Simulation summary

According to harmonic transition-state theory on rev-vdW-DF2, the reaction CH3CO* → CH3C* + O* on Al/Cu-terminated η2-CuAl(001) (axes b < c < a) (remark: this method missed its lab check on barriers) has a log₁₀ of the forward rate constant kf (s⁻¹) at 200 °C of 4.4, a log₁₀ of the forward rate constant kf (s⁻¹) at 300 °C of 5.7, a log₁₀ of the forward rate constant kf (s⁻¹) at 400 °C of 6.7 and a log10 of the backward rate constant in site⁻¹ s⁻¹ at 300 °C and unit coverages of 1.9.
At the harmonic transition-state theory on rev-vdW-DF2 level, the reaction Ru(acac)3* → Ru(CH3C(O)CHC(CH2)O)(acac)2* + H* on Ru(10-15) precovered with 5.9 O per nm² (1.69 nm² cell, acac: acetylacetonate) (remark: this method missed its lab check on clean surfaces' barriers; the layer rearranges into a higher form than its reference, and a lower one may exist; the search may have missed a lower arrangement of the layer; may be too fast, as any rise to the separated fragments isn't counted) shows a log₁₀ of the forward rate constant kf (s⁻¹) at 200 °C of 9.3, a log₁₀ of the forward rate constant kf (s⁻¹) at 300 °C of 9.7, a log₁₀ of the forward rate constant kf (s⁻¹) at 400 °C of 10.0 and a log₁₀ of the reaction probability per gas-surface collision at 300 °C, without blocking by the layer of 0.0.
According to harmonic transition-state theory on rev-vdW-DF2, the reaction CCCHCHO* → CCCHCO* + H* on Ir(100) (remark: this method missed its lab check on barriers) has a log₁₀ of the forward rate constant kf (s⁻¹) at 200 °C of 8.3, a log₁₀ of the forward rate constant kf (s⁻¹) at 300 °C of 9.3, a log₁₀ of the forward rate constant kf (s⁻¹) at 400 °C of 9.9 and a log10 of the backward rate constant in site⁻¹ s⁻¹ at 300 °C and unit coverages of 5.2.
According to harmonic transition-state theory on optB88-vdW//rev-vdW-DF2, HCOOH* dissociation into COOH* + H* on the Rh(111) surface at an acac coverage of 1.3 nm⁻² (1.57 nm² cell, acac: acetylacetonate) (remark: the same calculation in rev-vdW-DF2 missed its lab check on clean surfaces' barriers) has a log₁₀ of the forward rate constant kf (s⁻¹) at 200 °C of 7.2, a log₁₀ of the forward rate constant kf (s⁻¹) at 300 °C of 8.1, a log₁₀ of the forward rate constant kf (s⁻¹) at 400 °C of 8.8 and a log10 of the backward rate constant in site⁻¹ s⁻¹ at 300 °C and unit coverages of 2.6.